First-principles data

According to hybrid DFT (HSE06), monoclinic Dy<sub>5</sub>Os<sub>2</sub>O<sub>12</sub> (dysprosium osmium oxide) [C2/m] (remark: 4f levels left out) has a theoretical band gap of 1.40 eV.
According to hybrid DFT (HSE06), monoclinic Na<sub>2</sub>SnS<sub>3</sub> (sodium tin sulfide) [C2/m] has a theoretical band gap of 2.61 eV.